perovskite KTaO3 with 1 Nb for Ta in 8 formula units, stress-free, space group R3m, pseudocubic axes a ≤ b ≤ c / r²SCAN+rVV10 (remark: not checked against measurements; functionals disagree on whether it's polar; includes local shifts around the defects) / mean polar displacement of Ta along a: 0.013 Å / mean polar displacement of Ta along b: 0.013 Å / mean polar displacement of Ta along c: 0.013 Å